DFT results

SrCaAuSb (strontium calcium gold antimonide) (F-43m) by r2SCAN+rVV10 => heat of formation -1.02 eV/atom